vdW-DF2 gives Sn(NMe2)4 adsorbed on Ru(0001), with a quarter layer of O in hcp hollows (2×2) (molecular adsorption, coverage 0.99 nm⁻²) (remark: at best metastable, as a reacted form is lower in r2SCAN+rVV10; a bond of the surface opens) a shortest adsorbate–surface N–Ru distance of 2.23 angstrom.